- OH-terminated amorphous HfO$_2$ (6.7 OH nm⁻²), H2O adsorbed on a full inhibitor layer of HCOOH (bound by HCOOH + OH* → CHO2* + H2O; 6.7 per nm²), A = 1.19 nm² per cell: transition-state theory on rev-vdW-DF2//r²SCAN+rVV10 (remark: r2SCAN+rVV10 missed its lab check on layers' densities and losses; one patch of a glass that a learned potential made) Arrhenius activation energy of molecular desorption at 250 °C 0.50 eV, common logarithm of k$_{des}$ in s⁻¹ for the molecularly adsorbed species leaving intact at 150 °C 10.6, common logarithm of k$_{des}$ in s⁻¹ for the molecularly adsorbed species leaving intact at 250 °C 11.7, common logarithm of k$_{des}$ in s⁻¹ for the molecularly adsorbed species leaving intact at 350 °C 12.5, common logarithm of k$_{des}$ in s⁻¹ for the molecularly adsorbed species leaving intact at 450 °C 13.0